Calculated properties

formula	space group	system	method	remark	result
near-interface V_O, SiO2 on the polar faces of Al0.25Ga0.75N	-	3.0 Å into the amorphous SiO2 from interface 1, the metal face, (0001), of Al0.25Ga0.75N against SiO2, total charge +1, reaction: Si-H-Si → Si-Si + H on a nearby anion	HISS + transition-state theory with a kT/h prefactor	one path at one site in one model; not checked against measurements	log10 of the ZPE-corrected forward rate constant in s⁻¹ at 125 °C -13.1; log10 of the ZPE-corrected forward rate constant in s⁻¹ at 400 °C -2.2; base-10 logarithm of the reverse rate constant (s⁻¹) including zero-point energy at 125 °C -6.2; base-10 logarithm of the reverse rate constant (s⁻¹) including zero-point energy at 400 °C 1.8
hafnium oxide HfO2	Pca2_1	vacancy-F pair (Va_O–F_O), charge 0, spin 1/2, on the O site with 3 Hf at a mean 2.10 Å and the O site with 4 Hf at a mean 2.18 Å, about C1 symmetry, nucleus: Hf with 7 O at 2.04 to 2.27 Å, 3.49 Å from the atom with the most spin	DFT-HSE06	hardly checked against measurements for such a metal; the electron may be partly the host's own; the orbital term is left out, and may be large; the isotropic part lacks core polarization	¹⁷⁷Hf isotropic hyperfine parameter a_iso 9.40 MHz; ¹⁷⁷Hf dipolar HFC A_dip (A∥ = A_iso + 2A_dip) 0.40 MHz
Ge(GeH3)(OH)2-GeH3 + F⁻ reaction in water (Ge-Ge cleavage, Ge cluster model)	-	2 further explicit waters, etchant at 1 mol/L, an alternative to the lowest path found, direct path with no adduct	r2SCAN-D4/SMD//B3LYP-D4	this method missed its lab check; ωB97M-V's barriers for Ge and SiGe are far above those from measured etch rates	maximum Gibbs energy rise from the reactants or any minimum to a later transition state at 25 °C 86.7 kJ/mol
Al(CH3CH(CH2)CH3)2(a) + ZrI4(a) → Al(CH3CH(CH2)CH3)2I(a) + ZrI3(a) on Al-terminated D023-ZrAl3 (110)	-	-	rev-vdW-DF2	this method missed its lab check; close to its periodic image, so may depend on the cell's size	activation energy relative to the separately adsorbed reactants 0.61 eV
gas-phase dissociation NiMe2(tmeda)⁺ → NiMe2 + tmeda⁺	-	tmeda: tetramethylethylenediamine	ωB97M-V//ωB97X-D3(BJ)	not checked against measurements; a ground state's spin is unsure	reaction energy for dissociation at 0 K 3.18 eV
amorphous Ga-Zn-O with Ga:Zn = 2:1	-	O atom (bonded to 3 Ga; 3.64 Å from the defect) at interstitial H (charge +1; as a hydroxyl; nearest metals Zn at 2.3 Å, Ga at 2.4 Å, Zn at 2.5 Å, Ga at 2.7 Å and Ga at 3.2 Å)	DFT-r2SCAN	not checked against measurements; a learned potential made the glass; includes a lasting rearrangement of the glass; without the cell's charged background, about 0.2 eV higher per unit of positive charge; with the core hole its sign may differ	initial-state O 1s core-level shift (CLS) from the mean O binding energy in the defect-free film 0.89 eV; defect-induced initial-state shift in the O 1s binding energy of the same atom 0.24 eV
hydroxylated (0001) surface of α-Al2O3 at a bridging OH coverage of 15.3 nm⁻²	-	band of the rock of CH3 bonded to Si (mixed with the antisymmetric Si-C stretch of CH3 bonded to Si; the 3rd highest in wavenumber of 3 such; one mode per cell) at the reacting site before the step O-SiMe3* + ZnEt2 → O-ZnEt* + SiMe3Et (earlier: SiMe3(NMe2) binds at O-H and loses NMe2 as HNMe2), 1.4 nm² cell	DFT-PBEsol	not checked against measurements; rough, from few k-points	in-plane IR intensity per cell (x + y) 25 km/mol
methylated silica glass (SiCOH) with three Si atoms per methyl group (simulation cell Si30C10O55H30)	-	reaction Si-CH3 + CH3OH → Si-OCH3 + CH4 of one molecule with one Si-CH3 bond, at one 1.83 Å bond picked for a low product, with the attacked Si bonded to 3 O and 1 C, and the leaving C to 3 H and 1 Si at angles of 110°, 111° and 112° to the bond	rev-vdW-DF2 on r2SCAN+rVV10 geometries	the same calculation in r2SCAN+rVV10 missed its lab check on reaction energies; the glass is a bond-switching model	reaction energy (relative to the gas-phase molecule and pristine glass, by-product in the gas phase, negative if exothermic) -1.30 eV
shorted metal-ferroelectric-metal structure of Pca2_1 HfO2(001) with W(110) as top and bottom electrodes	-	8 cation planes thick, bcc W strained to fit the film, abrupt single-domain model, polarization counted from cubic fluorite, with 1/2 O removed and 1/2 N added for each outermost cation at its top interface, polarized toward the top interface, planes counted from the interface that the polarization points away from	r2SCAN+rVV10	not checked against measurements	Fermi-level density of states of cation layer 1 0.11 per eV per cation; Fermi-level density of states of cation layer 2 0.0063 per eV per cation; Fermi-level density of states of cation layer 3 0.00036 per eV per cation; Fermi-level density of states of cation layer 4 3e-05 per eV per cation; Fermi-level density of states of cation layer 5 6.8e-05 per eV per cation; Fermi-level density of states of cation layer 6 0.0011 per eV per cation
substitutional phosphorus on an tantalum site in a-Cu50Ta50	-	mean over sites	RPBE on r2SCAN geometries	the same calculation in r2SCAN missed its lab check; a learned potential made the glass; some hops differ from the host atom's; only 1 site gave a value; sites were chosen for an easy hop of the host's atom	activation energy offset from tantalum self-diffusion by vacancy hopping (migration energy difference minus vacancy binding energy) 0.50 eV
the transition state of the gas-phase ligand exchange SiH3OCH3 + AlH3 → SiH4 + AlH2(CH3O)	-	singlet path	ωB97X-D3(BJ)	-	magnitude of ν_imag 217 cm⁻¹; Si–Al distance for the extra bond between the two reactants 2.76 Å; Si-Al MBO (additional reactant–reactant bond) 0.21; sum of Hirshfeld charges on the atoms of the first reactant -0.02 e
amorphous In-Ga-O with In:Ga = 2:1	-	Ga atom (with a share of the trapped electrons; neighbours O at 1.86, 1.91 and 1.98 Å; nearest metal In at 2.62 Å; 2.75 Å from the defect) at an O vacancy holding one H (charge -1; as H on metal; the missing O was bonded to 2 In and 1 Ga; nearest metals In at 1.9 Å, In at 2.0 Å, Ga at 2.8 Å, In at 3.4 Å and In at 3.4 Å)	DFT-r2SCAN	a learned potential made the glass; it may ionize in a larger cell; metals trap two of the electrons, and in HSE06 such forms are almost never as stable as charge +1; includes a lasting rearrangement of the glass	defect-induced increase in the s-electron population of the atom's sphere 0.16
the reaction CH3* → CH2* + H* on Al/Cu-terminated θ-CuAl2(101)	-	-	rev-vdW-DF2	not checked against measurements	reaction energy for separately adsorbed reactants and products 0.57 eV
reaction Ir(MeCp)(chd)* → Ir(cyclo[CH2CHCHCHCHCH])(MeCp)* + H* on Ir(211) precovered with 5.5 H per nm²	-	1.82 nm² cell, chd: 1,3-cyclohexadiene	rev-vdW-DF2	this method missed its lab check on clean surfaces' barriers; the clean surface's value is doubtful; it binds differently on the clean surface	ΔETS relative to the clean surface (gas-phase reference for both) 0.88 eV
OsAl	Pm-3m	free-standing 3.15 nm thick (100) film, 21 atomic layers, both faces Al-terminated	DFT-r2SCAN	this method missed its lab check on elements' work functions	work function Φ 3.05 eV
zinc-blende GaAs	F-43m	K migration by the interstitial mechanism, path: the lowest for long-range travel, charge +1	DFT-HSE06	the same calculation in r2SCAN missed its lab check	lowest principal value of the elastic dipole difference, saddle point minus orientation-averaged ground state (positive = expansive) -5.0 eV; intermediate principal component of the activation elastic dipole, saddle point minus orientation-averaged ground state (positive if it expands the crystal) -4.0 eV; highest principal value of the activation elastic dipole tensor (saddle point minus orientation-averaged ground state, positive for expansion) 13.1 eV
tantalum carbide TaC	Fm-3m	Ar at a vacancy trap on the Ta sublattice, Ar next to 6 C and 12 Ta	r2SCAN+rVV10 on rescaled r2SCAN geometries	not checked against measurements; the small cell strains the interstitial, raising its energy	vacancy trapping energy of interstitial argon neglecting zero-point energy (positive when trapping is favorable) 6.23 eV; Ar–vacancy binding energy (relative to interstitial Ar, positive for attraction, with r2SCAN ZPE correction) 6.22 eV
gallium phosphide GaP	-	H-O pair (H_i–O_P), charge 0, C3v symmetry, local vibrational mode: the 2nd highest of 4, shared by the defect's O and H, 2-fold degenerate	DFT-r2SCAN	the cell may be too small	harm. freq. 496 cm⁻¹; ω_harm (64-site cell, 1 k-point) 503 cm⁻¹; ω_harm (¹⁶O→¹⁸O at defect O) 491 cm⁻¹
interphase-boundary diffusion of S along the coincidence-matched Cu(111)/Ru(0001) interface	-	matched at 13:12 surface cells, rotated by 16.1°, Ru strained by -2.7% and -2.7%	RPBE	the same calculation in r2SCAN missed its lab check; an idealized interface	E_seg relative to the most stable bulk Cu site (negative = bound) -0.66 eV
In-Ga-Zn oxide (amorphous, 1:1:2 metal atomic ratio)	-	In atom (bonded to 5 O; 3.31 Å from the defect) at an O vacancy (charge +2; the missing O was bonded to 4 In; nearest metals In at 2.3 Å, In at 2.4 Å, In at 2.4 Å, Zn at 2.8 Å and In at 3.3 Å)	DFT-r2SCAN	not checked against measurements; a learned potential made the glass; includes a lasting rearrangement of the glass; without the cell's charged background, about 0.2 eV higher per unit of positive charge; with the core hole its sign may differ	initial-state In 1s core-level shift (CLS) from the mean In binding energy in the defect-free film 0.54 eV; defect-induced initial-state shift in the In 1s binding energy of the same atom -0.03 eV
aluminum nitride AlN	-	Al-site Pt (Pt_Al), charge -2, spin 1/2, about C1 symmetry, nucleus: Pt with 3 N at 2.06 to 2.18 Å, part of the defect and with the most spin	PBEsol on HSE06 geometries	transition-metal guests' couplings missed their lab check; the orbital term is left out, and may be large	anisotropic ¹⁹⁵Pt hyperfine coupling constant b (A∥ = a + 2b) -257 MHz
gas-phase ligand exchange NiCl2 + SiH3N(CH3)2 → Ni(N(CH3)2)Cl + SiH3Cl	-	-	ωB97X-D3(BJ)	-	Ni–N internuclear separation for the new bond in the first-listed product 1.77 Å; Mayer bond index for the Ni-N bond formed in the first product 1.07; charge on Ni in the first product from Hirshfeld population analysis 0.34 e; d(Si–Cl) of the new bond in the second product 2.05 Å; Mayer bond order of the new Si-Cl bond in the second product 1.13; Hirshfeld charge of the silicon atom in the second product 0.34 e
gaseous GeCl3(OPh)	-	name: trichloro(phenoxy)germane	binary-encounter-Bethe (BEB) theory on G0W0 levels//ωB97X-D3(BJ)	not checked against measurements	electron-impact total ionization cross section (TICS) at 70 eV 27.7 Å²; electron-impact total ionization cross section (TICS) at 100 eV 26.8 Å²; electron-impact total ionization cross section (TICS) at 200 eV 21.1 Å²; electron-impact total ionization cross section (TICS) at 500 eV 12.3 Å²; electron-impact total ionization cross section (TICS) at 1000 eV 7.40 Å²
gas-phase reaction MoH2Cp2 + cyclo[CH2SiH2CH2SiH2] → MoH(CH2SiH2CH2SiH3)Cp2	-	second reactant: a molecular model of a carbosilane ring of two Si; surface modeled: a low-k organosilicate	transition-state theory with Eckart tunneling on ωB97M-V//ωB97X-D3(BJ)	not checked against measurements	log10 of the fraction of collisions leading to reaction at 100 °C (high-pressure limit) -39.8; log10 of the fraction of collisions leading to reaction at 200 °C (high-pressure limit) -32.5; log10 of the fraction of collisions leading to reaction at 300 °C (high-pressure limit) -27.7; log10 of the fraction of collisions leading to reaction at 400 °C (high-pressure limit) -24.3
C54 TiSi2(001)/TaN(0001) (WC type, Ta-terminated) coincidence interface with Mn at a substitutional Si site	-	one solute atom per 1.38 nm², matched at 7:19 surface cells, rotated by 4.2°, TaN strained by -1.2% and -1.8%, with a the shortest axis and c the longest	RPBE	not checked against measurements; an idealized interface, with no sites tried inside the TaN; may depend strongly on the coverage; the solute relaxes over 1 Å off that site	segregation energy at the most stable site, relative to a substitutional site in bulk TiSi2 (negative = favorable segregation) -1.71 eV
copper iodide CuI	F-43m	in tension along [110], other stresses relaxed	DFT-r2SCAN	-	transverse strain ε⊥ orthogonal to [001] and the load under an applied tensile strain of 15% 1.8 %
Zn-substituted CaTiO3 perovskite (1 Zn replacing Ti, 1 O vacancy, 8-f.u. cell)	-	lowest arrangement found, stress-free, space group P1, pseudocubic axes a ≤ b ≤ c	DFT (LDA)	the same calculation in r2SCAN+rVV10 missed its lab check; the cell is polar, so this may be a frozen ferroelectric's response	polar soft-mode frequency ωSM along a 113 cm⁻¹; soft-mode frequency (E ∥ b) 55 cm⁻¹; wavenumber of the soft transverse optical phonon polarised along c 90 cm⁻¹; a-axis soft-mode contribution normalized to the a-axis ionic dielectric constant 0.15; relative contribution of the soft mode to the lattice dielectric constant along b 0.25; relative weight of the soft mode in the phonon part of the permittivity (E ∥ c) 0.13
Bi at the Σ7 (321)/[-111] symmetric tilt GB in bcc Mo	-	one solute atom per 0.93 nm²	DFT-r2SCAN	only its sign was checked against measurements	Rice-Wang embrittlement energy per solute atom, signed negative for embrittlers and positive for cohesion enhancers, solute not redistributed after cleavage -1.96 eV; segregation-induced change in ideal work of fracture per unit area, solute staying at its as-cleaved site -0.34 J m⁻²
Si–N bond scission by N(CH3)4⁺/OH⁻ in water for the Si(NH2)F2-NHSiH3 cluster model of silicon nitride	-	3 further explicit waters, etchant at 1 mol/L, its parts already together, associative path	r2SCAN-D4/SMD//B3LYP-D4	this method missed its lab check; the vibrations don't confirm a saddle	Gibbs free energy of the first transition state (Si-O bond formation and H transfer) relative to the separated reactants at 25 °C 36.0 kJ/mol
Cl-modified Si(100) (10.2 Cl nm⁻² added to the bare p(2×2) buckled-dimer reconstruction)	-	one impact of a neutral 25 eV Xe atom, incident along the normal, on a line that passes 1.55 Å from Cl 0.7 Å below the top and 1.81 Å from Cl 1.9 Å below the top, slab at 0 K, depths below the host's highest atom, negative above it	r2SCAN molecular dynamics	one trajectory, not a mean	projectile's kinetic energy 74.1 fs into the simulation 11.09 eV; projectile's kinetic energy 159.6 fs into the simulation 2.70 eV; projectile's kinetic energy 321.6 fs into the simulation 2.14 eV; projectile's kinetic energy 474.6 fs into the simulation 3.52 eV; projectile's kinetic energy 582.6 fs into the simulation 3.82 eV
reaction Ru(cod)(CO)3* → Ru(CO)3* + cod* on Ru(0001) precovered with 7.5 O per nm²	-	1.59 nm² cell, cod: 1,5-cyclooctadiene	harmonic transition-state theory on rev-vdW-DF2	this method missed its lab check on clean surfaces' barriers; a ligand is bound by another atom than usual; the barrier may be far too high, as the path may not begin at the reactant's lowest pose; only an estimate, as no saddle converged; may be too fast, as any rise to the separated fragments isn't counted	lg(k_fwd/s⁻¹) at 200 °C -5.1; lg(k_fwd/s⁻¹) at 300 °C -1.1; lg(k_fwd/s⁻¹) at 400 °C 1.7
amorphous Ga2O3	-	O atom (neighbours Ga at 1.86 Å (which has 4 O), Ga at 1.87 Å (4 O), Ga at 1.92 Å (4 O); 2.36 Å from the defect) at an O vacancy (charge 0; the missing O was bonded to 3 Ga; nearest metals Ga at 1.6 Å, Ga at 1.8 Å, Ga at 2.1 Å, Ga at 3.1 Å and Ga at 3.3 Å), 1 eV broadening, energy scale calibrated to ZnO's measured peak	r2SCAN with half a core hole	not checked against measurements; a learned potential made the glass	O K-edge absorption cross section at the 1st of 6 peaks 0.84 Mb; O K-edge absorption cross section at the 2nd of 6 peaks 0.75 Mb; O K-edge XANES intensity at the top of peak 3 of 6 (as a cross section) 1.07 Mb; oxygen K-edge X-ray absorption cross section at peak 4 of 6 0.90 Mb; oxygen K-edge X-ray absorption cross section at peak 5 of 6 0.66 Mb; oxygen K-edge X-ray absorption cross section at peak 6 of 6 0.65 Mb